Calculated properties

Calculations on K3LiMg2Cl8 (P-3m1) with r2SCAN+rVV10 yield a hole mass (in the ab plane) of 1.9 m_e.
With r2SCAN+U+rVV10, we obtain for monoclinic Al2 Cl8 Ti1 (C2/c) a hole mass (along b) of 12 m_e.
With r2SCAN+rVV10, we obtain for LiTl2AgS4 (I-4) a hole mass (in the ab plane) of 0.94 m_e and a hole mass (along c) of 1.1 m_e.
With DFT (r2SCAN), we obtain for CaSiP2 (C2/c) a hole mass (at 2° from the normal to the bc plane) of 1.8 m_e, a hole mass (along b) of 1.9 m_e and a hole mass (at 2° from c) of 4.4 m_e.
With DFT (r2SCAN), we obtain for orthorhombic Ni3 Rb2 Se4 (Fddd) a hole mass (along a) of 1.1 m_e and a hole mass (along b) of 1.1 m_e.
Calculations on rhombohedral Cu1 O6 Sb1 Sc2 (R3) with DFT (r2SCAN) yield a hole mass (in the ab plane) of 6.2 m_e.
With r2SCAN+rVV10, we obtain for C20H36N4O4P2S4 (P-1) a hole mass (at 11° from [110]) of 2.7 m_e and a hole mass (at 7° from [1−10]) of 6.1 m_e.
With DFT (r2SCAN), we obtain for monoclinic B1 Cu1 O5 Pa1 (C2/c) a hole mass (along [101]) of 3.2 m_e, a hole mass (along b) of 3.9 m_e and a hole mass (at 2° from [10−1]) of 13 m_e.
With r2SCAN+rVV10, we obtain for monoclinic Ba2 La1 Rb1 Te4 (P2/m) a hole mass (along b) of 0.56 m_e, a hole mass (at 11° from [101]) of 0.82 m_e and a hole mass (at 9° from [10−1]) of 1.6 m_e.
Calculations on monoclinic F5 Ir1 Rb1 (C2/c) with DFT (r2SCAN) yield a hole mass (along c) of 1.8 m_e and a hole mass (normal to the bc plane) of 29 m_e.
Calculations on monoclinic Pa1 S4 Y1 (C2/m) with r2SCAN+rVV10 yield a hole mass (at 3° from the normal to the ab plane) of 0.55 m_e, a hole mass (along b) of 0.87 m_e and a hole mass (at 3° from a) of 2.6 m_e.
Calculations on tetragonal F6 Ni2 Pd1 (P4_2/mnm) with r2SCAN+U yield a hole mass (in the ab plane) of 2.6 m_e.
With DFT (r2SCAN), we obtain for Li2AgBiCl6 (R3) a hole mass (in the ab plane) of 4.2 m_e and a hole mass (along c) of 4.7 m_e.
Calculations on triclinic Ag3 C2 O6 (P-1) with r2SCAN+rVV10 yield a hole mass (normal to the ab plane) of 0.65 m_e and a hole mass (along [110]) of 4.0 m_e.
Calculations on hexagonal ordered Rb2.5Li0.5Sb (P6_3/mmc) with r2SCAN+rVV10 yield a hole mass (in the ab plane) of 2.6 m_e and a hole mass (along c) of 5.5 m_e.
Calculations on tetragonal Cl6 In2 Np1 (P4_2/mnm) with r2SCAN+rVV10 yield a hole mass (in the ab plane) of 1.5 m_e and a hole mass (along c) of 0.59 m_e.